Calculated properties

Ca3AsN [Pnma] | r2SCAN | shear modulus: 50 GPa | Young's modulus: 119 GPa
rock-salt strontium sulfide | r2SCAN+rVV10 | shear modulus: 36 GPa | Young's modulus: 89 GPa
tetragonal LiN2P [I-42d] | r2SCAN+rVV10 | shear modulus: 107 GPa | Young's modulus: 258 GPa
FeSiO3 [C2/c] | r2SCAN+U | shear modulus: 40 GPa | Young's modulus: 103 GPa [experimental value: FeSiO3 (ferrosilite, orthorhombic pyroxene): shear modulus 52 GPa (298 K, isotropic average)]